According to DFT (LDA), ordered Ga0.5Al0.5Sb (Cm, No. 8) has a ⟨d_NN⟩ (Sb site, 4-fold coordination) of 2.631 Å.